Simulation summary

Calculations on La₈P₃NS₃ (space group #166) with PET-OMat-S (machine-learned potential) yield an elastic constant C44 of 55.09 GPa, a Poisson's ratio (Hill average) of 0.239, a longitudinal speed of sound in a polycrystal of 4.865 km/s, a transverse speed of sound in a polycrystal of 2.848 km/s and an elastic Debye temperature of 312.4 K. With MACE-MPA-0 (machine-learned potential), we obtain for KCd₂Hg₂As₃ (space group #166) an elastic constant C44 of 8.59 GPa, a Poisson's ratio (Hill average) of 0.290, a longitudinal speed of sound in a polycrystal of 2.446 km/s, a transverse speed of sound in a polycrystal of 1.329 km/s and an elastic Debye temperature of 145.7 K. With PET-OMat-S (machine-learned potential), we obtain for Rh₄Pd₅ (space group #139) an elastic constant C44 of 97.46 GPa, a Poisson's ratio (Hill average) of 0.332, a longitudinal speed of sound in a polycrystal of 4.973 km/s, a transverse speed of sound in a polycrystal of 2.494 km/s and an elastic Debye temperature of 340.0 K. With MACE-MPA-0 (machine-learned potential), we obtain for Hf₂VW₃ (space group #123) an elastic constant C44 of 36.08 GPa, a Poisson's ratio (Hill average) of 0.384, a longitudinal speed of sound in a polycrystal of 4.118 km/s, a transverse speed of sound in a polycrystal of 1.789 km/s and an elastic Debye temperature of 231.8 K. Calculations on MnFe₃Co (space group #107) with PET-OMat-S (machine-learned potential) yield an elastic constant C44 of 110.7 GPa, a Poisson's ratio (Hill average) of 0.235, a longitudinal speed of sound in a polycrystal of 5.511 km/s, a transverse speed of sound in a polycrystal of 3.244 km/s and an elastic Debye temperature of 475.4 K. With MACE-MPA-0 (machine-learned potential), we obtain for Y₃IrZn₂ (space group #123) an elastic constant C44 of 42.62 GPa, a Poisson's ratio (Hill average) of 0.293, a longitudinal speed of sound in a polycrystal of 4.052 km/s, a transverse speed of sound in a polycrystal of 2.193 km/s and an elastic Debye temperature of 260.4 K. Calculations on Al₂GeSe (space group #122) with SevenNet-0 (machine-learned potential) yield an elastic constant C44 of 20.34 GPa, a Poisson's ratio (Hill average) of 0.340, a longitudinal speed of sound in a polycrystal of 4.456 km/s, a transverse speed of sound in a polycrystal of 2.193 km/s and an elastic Debye temperature of 254.8 K. Calculations on Ta₂Ru₄NiIr (space group #123) with SevenNet-0 (machine-learned potential) yield an elastic constant C44 of 29.51 GPa, a Poisson's ratio (Hill average) of 0.427, a longitudinal speed of sound in a polycrystal of 4.717 km/s, a transverse speed of sound in a polycrystal of 1.681 km/s and an elastic Debye temperature of 232.9 K. With SevenNet-l3i5 (machine-learned potential), we obtain for BaAl2Hf2O8 (space group P-3) an elastic constant C44 of 20.42 GPa, a Poisson's ratio (Hill average) of 0.327, a longitudinal speed of sound in a polycrystal of 4.479 km/s, a transverse speed of sound in a polycrystal of 2.272 km/s and an elastic Debye temperature of 288.5 K. Calculations on Mo₃GaC₂ (space group #194) with PET-OMat-S (machine-learned potential) yield an elastic constant C44 of 126.8 GPa, a Poisson's ratio (Hill average) of 0.285, a longitudinal speed of sound in a polycrystal of 6.280 km/s, a transverse speed of sound in a polycrystal of 3.446 km/s and an elastic Debye temperature of 493.4 K. Calculations on TaCr₂Ga (space group #123) with PET-OMat-S (machine-learned potential) yield an elastic constant C44 of 108.4 GPa, a Poisson's ratio (Hill average) of 0.256, a longitudinal speed of sound in a polycrystal of 4.982 km/s, a transverse speed of sound in a polycrystal of 2.855 km/s and an elastic Debye temperature of 389.2 K. With MACE-MPA-0 (machine-learned potential), we obtain for BaPt3Cu2 (space group P6/mmm) an elastic constant C44 of 47.99 GPa, a Poisson's ratio (Hill average) of 0.310, a longitudinal speed of sound in a polycrystal of 3.794 km/s, a transverse speed of sound in a polycrystal of 1.991 km/s and an elastic Debye temperature of 250.4 K. With PET-OMat-S (machine-learned potential), we obtain for NiPt₆In (space group #123) an elastic constant C44 of 69.08 GPa, a Poisson's ratio (Hill average) of 0.379, a longitudinal speed of sound in a polycrystal of 3.912 km/s, a transverse speed of sound in a polycrystal of 1.729 km/s and an elastic Debye temperature of 232.7 K. With PET-OMAD-S (machine-learned potential), we obtain for ScTi₂N₃ (space group #164) an elastic constant C44 of 198.7 GPa, a Poisson's ratio (Hill average) of 0.203, a longitudinal speed of sound in a polycrystal of 9.576 km/s, a transverse speed of sound in a polycrystal of 5.846 km/s and an elastic Debye temperature of 898.2 K. With GGA-PBEsol, we obtain for MgHg₂ZnSe₄ (space group #160) an elastic constant C44 of 13.71 GPa, a Poisson's ratio (Hill average) of 0.362, a longitudinal speed of sound in a polycrystal of 3.412 km/s, a transverse speed of sound in a polycrystal of 1.587 km/s and an elastic Debye temperature of 178.3 K. Calculations on LaCoPdSb₂ (space group #129) with SevenNet-0 (machine-learned potential) yield an elastic constant C44 of 27.91 GPa, a Poisson's ratio (Hill average) of 0.390, a longitudinal speed of sound in a polycrystal of 4.040 km/s, a transverse speed of sound in a polycrystal of 1.716 km/s and an elastic Debye temperature of 207.8 K. Calculations on B₂AsBi (space group #160) with PET-MAD-S 1.6 (machine-learned potential) yield an elastic constant C44 of 74.97 GPa, a Poisson's ratio (Hill average) of 0.179, a longitudinal speed of sound in a polycrystal of 5.344 km/s, a transverse speed of sound in a polycrystal of 3.342 km/s and an elastic Debye temperature of 425.7 K. With PET-OMat-S (machine-learned potential), we obtain for Mg₂BO₃F (space group #167) an elastic constant C44 of 7.03 GPa and a Poisson's ratio (Hill average) of 0.375. Calculations on Mg6GaAl (space group P4/mmm) with r²SCAN (remark: doubtful: the k-mesh, or the interpolation on it, may be too coarse) yield an elastic constant C44 of 32.86 GPa. Calculations on Hf₃Pt₂CoAl₃ (space group #189) with SevenNet-l3i5 (machine-learned potential) yield an elastic constant C44 of 32.29 GPa, a Poisson's ratio (Hill average) of 0.441, a longitudinal speed of sound in a polycrystal of 3.912 km/s, a transverse speed of sound in a polycrystal of 1.270 km/s and an elastic Debye temperature of 167.0 K. Calculations on BaMg₂LaNi (space group #123) with SevenNet-l3i5 (machine-learned potential) yield an elastic constant C44 of 7.17 GPa, a Poisson's ratio (Hill average) of 0.340, a longitudinal speed of sound in a polycrystal of 3.425 km/s, a transverse speed of sound in a polycrystal of 1.685 km/s and an elastic Debye temperature of 179.2 K. With SevenNet-l3i5 (machine-learned potential), we obtain for Zr₄GaPbC₂ (space group #187) an elastic constant C44 of 59.61 GPa, a Poisson's ratio (Hill average) of 0.285, a longitudinal speed of sound in a polycrystal of 5.073 km/s, a transverse speed of sound in a polycrystal of 2.779 km/s and an elastic Debye temperature of 352.2 K. With MACE-MPA-0 (machine-learned potential), we obtain for Rh5Pt3 (space group I-4m2) an elastic constant C44 of 142.4 GPa, a Poisson's ratio (Hill average) of 0.310, a longitudinal speed of sound in a polycrystal of 5.168 km/s, a transverse speed of sound in a polycrystal of 2.709 km/s and an elastic Debye temperature of 368.8 K. Calculations on Co₄Ga₃Sn (space group #166) with MACE-MPA-0 (machine-learned potential) yield an elastic constant C44 of 49.33 GPa, a Poisson's ratio (Hill average) of 0.357, a longitudinal speed of sound in a polycrystal of 5.029 km/s, a transverse speed of sound in a polycrystal of 2.372 km/s and an elastic Debye temperature of 340.0 K. Calculations on MgCdS₂ (space group #115) (lattice fixed to that of MgCdSe₂) with SevenNet-0 (machine-learned potential) yield an elastic constant C44 of 25.57 GPa, a Poisson's ratio (Hill average) of 0.209, a longitudinal speed of sound in a polycrystal of 4.255 km/s, a transverse speed of sound in a polycrystal of 2.582 km/s and an elastic Debye temperature of 278.4 K. Calculations on LaTlSe₂ (space group #166) with PET-OMat-S (machine-learned potential) yield an elastic constant C44 of 20.37 GPa, a Poisson's ratio (Hill average) of 0.271, a longitudinal speed of sound in a polycrystal of 3.038 km/s, a transverse speed of sound in a polycrystal of 1.704 km/s and an elastic Debye temperature of 176.5 K. Calculations on Cs2TlRhCl6 (space group Fm-3m) with GGA-PBEsol yield an elastic constant C44 of 6.41 GPa, a Poisson's ratio (Hill average) of 0.306, a longitudinal speed of sound in a polycrystal of 2.952 km/s, a transverse speed of sound in a polycrystal of 1.559 km/s and an elastic Debye temperature of 168.9 K. With PET-OMAD-S+D3(BJ) (machine-learned potential), we obtain for Al₃PAsSb (space group #156) an elastic constant C44 of 29.51 GPa, a Poisson's ratio (Hill average) of 0.299, a Vickers hardness (empirical estimate) of 4.856 GPa, a longitudinal speed of sound in a polycrystal of 5.519 km/s, a transverse speed of sound in a polycrystal of 2.958 km/s and an elastic Debye temperature of 344.6 K. With PET-OMat-S (machine-learned potential), we obtain for Na₂CeN₂ (space group #164) an elastic constant C44 of 40.48 GPa, a Poisson's ratio (Hill average) of 0.209, a longitudinal speed of sound in a polycrystal of 4.754 km/s, a transverse speed of sound in a polycrystal of 2.884 km/s and an elastic Debye temperature of 377.4 K. With GGA-PBEsol, we obtain for Ba₂NiAl (space group #160) an elastic constant C44 of 2.84 GPa. With MACE-MPA-0 (machine-learned potential), we obtain for Cr₃B₂ (space group #127) an elastic constant C44 of 222.6 GPa, a Poisson's ratio (Hill average) of 0.231, a longitudinal speed of sound in a polycrystal of 9.307 km/s, a transverse speed of sound in a polycrystal of 5.503 km/s and an elastic Debye temperature of 876.5 K. Calculations on Sc2PBi (space group P63/mmc) with PET-OMat-S (machine-learned potential) yield an elastic constant C44 of 50.53 GPa, a Poisson's ratio (Hill average) of 0.317, a longitudinal speed of sound in a polycrystal of 4.329 km/s, a transverse speed of sound in a polycrystal of 2.241 km/s and an elastic Debye temperature of 264.4 K.